DFT results

| Formula | Space group | Case | Functional | Result | experiment |
|---|---|---|---|---|---|
| GeKMgNaO4 | Pc | - | r²SCAN | magnetic moment 0.0 μB per atom | - |
| ZnAs2N4 | Fd-3m | temperature: 300, bands: hse06, carriers: electrons, doping: 19 | perturbation theory (r2SCAN) | electronic dielectric constant supplied to AMSET 6.7 | - |
| irarsite (AsIrS) | P213 | - | r²SCAN | ε_inf 13.88; min. optical phonon freq. (Γ point) 130 1/cm; max. Gamma-point phonon frequency (incl. LO/TO splitting) 393 1/cm; inverse effective dielectric constant (1/ε∞ − 1/ε_0) 0.0129 | - |
| ZnTiN2 | Pna21 | - | DD-r2SCANH with spin-orbit coupling | computed E_gap 3.7 eV | - |
| Sc2Sn7 | I-4m2 | - | r2SCAN, for the best-conducting or the mean polarisation | lowest plasmon energy for the most conductive or the average polarisation 14.98 eV | - |
| LaTc2Ga2C | P4/mmm | - | r²SCAN | ΔHf -0.5 eV per atom | - |
| Pb3Po2Se | P-3m1 | - | r2SCAN, of the electrons alone, at long wavelengths | Δn 0.140; index of refraction 5.273 | - |
| B27 BHf | - | - | r2SCAN+rVV10 | ΔHf -0.8 eV per atom | BHf (phase not stated): formation enthalpy -47 kcal/mol (298 K) |
| AuK3Po2 | R-3c | start: r²SCAN | GW (G0W0@r2SCAN) | computed E_gap 3.0 eV | - |
| Rb6(TeO3)TeF2 | P3m1 | - | r2SCAN with independent particles and HSE06's gap, where absorption reaches 1 per μm | absorption onset (α = 1 μm⁻¹) 3.02 eV | - |
| Ba3Mn2Cd4Sb6 | C2/m | - | r2SCAN+rVV10 | ΔHf -0.7 eV per atom | - |
| CaHgPb2 | P4/mmm | - | r²SCAN | average volume per atom 28 Å^3/atom | - |